First-principles data

crystal  symmetry  method  remark  mixing energy relative to Zr<sub>2</sub>InAl and Zr<sub>2</sub>InGa in the P4/mmm structure [meV per atom]
Zr8In4AlGa3  I4/mmm  r2SCAN-L  doubtful: it includes the strain energy of another functional's geometry  1.871